DFT results

compound & space group & method & remark & formation energy [eV per atom] \\
\hline
Nb$_{11}$Ti & Cmmm & PET-OMat-S (machine-learned potential) & - & 0.0 \\
Co$_{3}$CrLa$_{2}$P$_{4}$ & P$\bar{4}$m2 & r²SCAN & doubtful & -1.0 \\